Calculated properties

Compound  Symmetry  Case  Method  Remark  Surface energy [J/m2]  experimental value
(110) InSb-I surface  -  film thickness 9.2 Å  PBEsol  -  0.43  -
(110) VTiN<sub>2</sub> surface  P4/mmm  film thickness 8.3 Å  LDA  doubtful: it includes the strain energy of another functional's geometry  1.63  -
(010) Al<sub>3</sub>GaPAs<sub>3</sub> surface  Cm  film thickness 10.0 Å  r2SCAN  doubtful: it includes the strain energy of another functional's geometry  0.86  -
(100) CuLaOS surface  P4/nmm  film thickness 6.0 Å  PBE+D3(BJ)  doubtful: it includes the strain energy of another functional's geometry  1.15  -
(001) NaCl-type LaAs surface  -  film thickness 15.5 Å  r2SCAN  -  0.63  -
TaNbW2O8  Cmmm  (010) surface, 3.5 Å film  PBE  doubtful: it includes the strain energy of another functional's geometry  1.45  -
(001) rock-salt TiC surface  -  film thickness 6.4 Å  PBEsol  -  1.95  TiC (Fm-3m): mean surface energy 1.19 J/m² (polycrystal)
(001) rock-salt TiN surface  Fm-3m  film thickness 10.5 Å  PET-OMat-S (machine-learned potential)  -  1.13  -